Calculated properties

Task: estimate the TASK result for a neutral H interstitial in Al2CO (space group I-42d) (32-atom cell) (remark: doubtful).
Answer: total spin moment per cell 0.324 μB and maximum local spin moment 0.007 μB

Task: estimate the HSE06 result for Cr_W in WZn₆ (space group Fm3̄m, no. 225) (1 out of 4).
Answer: near-EF spin polarization -50.23 % and maximum local spin moment 3.516 μB

Task: estimate the PBEsol result for a (110) slab of CrRh₄ (space group I4/m, no. 87) (12.6 Å thin film).
Answer: workfunction 4.7 eV

Task: estimate the r2SCAN+SOC result for Hf₂TiRh₃ (space group P4/mmm, no. 123).
Answer: DOS within ~0.2 eV of EF 0.908 states/eV per atom

Task: estimate the HSE06 result for neutral V_W in Ta₂WSi₂ (space group P4/mbm, no. 127) (relative to the pure elements, supercell of 30 atoms) (remark: doubtful: it includes the strain energy of another functional's geometry).
Answer: E_f 1.9 eV

Task: estimate the HSE06 result for Sc substituting for Ti in TiV5Pd2 (space group P-4m2) (1 in 4).
Answer: substitution energy 0.8 eV

Q: What does PBEsol give for ordered WRu₃Si₀.₅Ge₁.₅ (space group I4mm, no. 107)?
A: The DOS within ~0.4 eV of EF is 0.485 states/eV per atom and the E_mix (ref. WRu₃Si₂ and WRu₃Ge₂, both P4/mmm) is 7.973 meV/atom.

Task: estimate the optB86b-vdW result for YPd₃Ga₄ (space group P4/mmm, no. 123).
Answer: DOS within ~0.4 eV of EF 0.483 states/eV per atom